Simulation summary

| crystal | system | functional | remark | binding energy (positive if bound) relative to 2 separate atoms of interstitial H 6.0 Å into the amorphous InGaZnO4 (Fermi level at the VBM of amorphous InGaZnO4) [eV] |
|---|---|---|---|---|
| Ga vacancy with added 2 H near the interface of amorphous SiO2 on amorphous InGaZnO4 | 2.6 Å into the a-InGaZnO4 from interface 1 | r2SCAN | one site in one model; the defect moves or rebonds away from this site; includes a wider rearrangement of the stack; not checked against measurements | 0.43 |